Relaxed structures from a DFT study of a free-standing 1.82 nm thick (111) film of Nb (Im-3m); 19 atomic layers

They can include metastable forms, forms that only their symmetry keeps from distorting, and reference structures, such as a clean host or a free molecule. Many lattices were held, and may come from another functional.

A film (19 Nb atoms), relaxed in PBEsol:
19
Lattice="4.695 0 0 2.3475 4.066 0 0 0 32.3" pbc="T T F"
Nb 0 0 8.094
Nb 4.695 2.711 8.79
Nb 2.347 1.355 9.577
Nb 0 0 10.626
Nb 4.695 2.711 11.517
Nb 2.347 1.355 12.426
Nb 0 0 13.377
Nb 4.695 2.711 14.3
Nb 2.347 1.355 15.181
Nb 0 0 16.15
Nb 4.695 2.711 17.119
Nb 2.347 1.355 18
Nb 0 0 18.923
Nb 4.695 2.711 19.874
Nb 2.347 1.355 20.783
Nb 0 0 21.674
Nb 4.695 2.711 22.723
Nb 2.347 1.355 23.51
Nb 0 0 24.206

A film (19 Nb atoms), relaxed in r2SCAN:
19
Lattice="4.695 0 0 2.3475 4.066 0 0 0 32.3" pbc="T T F"
Nb 0 0 7.883
Nb 4.695 2.711 8.576
Nb 2.347 1.355 9.388
Nb 0 0 10.467
Nb 4.695 2.711 11.361
Nb 2.347 1.355 12.318
Nb 0 0 13.284
Nb 4.695 2.711 14.223
Nb 2.347 1.355 15.17
Nb 0 0 16.15
Nb 4.695 2.711 17.13
Nb 2.347 1.355 18.077
Nb 0 0 19.016
Nb 4.695 2.711 19.982
Nb 2.347 1.355 20.939
Nb 0 0 21.833
Nb 4.695 2.711 22.912
Nb 2.347 1.355 23.724
Nb 0 0 24.417

A film (19 Nb atoms, net moment 1.5 μB), relaxed in r2SCAN:
19
Lattice="4.695 0 0 2.3475 4.066 0 0 0 32.3" pbc="T T F"
Nb 0 0 7.862
Nb 4.695 2.711 8.572
Nb 2.347 1.355 9.39
Nb 0 0 10.464
Nb 4.695 2.711 11.363
Nb 2.347 1.355 12.318
Nb 0 0 13.288
Nb 4.695 2.711 14.221
Nb 2.347 1.355 15.174
Nb 0 0 16.15
Nb 4.695 2.711 17.126
Nb 2.347 1.355 18.079
Nb 0 0 19.012
Nb 4.695 2.711 19.982
Nb 2.347 1.355 20.937
Nb 0 0 21.836
Nb 4.695 2.711 22.91
Nb 2.347 1.355 23.728
Nb 0 0 24.438
